Compound, Symmetry, System, Functional, Result
ScZr2MgN, "P4/mmm, No. 123", +0.8% (001) biaxial strain, MGGAC, density of states N(E) averaged over approximately EF ± 0.2 eV 0.440 states/eV per atom
Cu2InGaTe4, I-4, -, DFT-r2SCAN, V/N 28.8 A^3/atom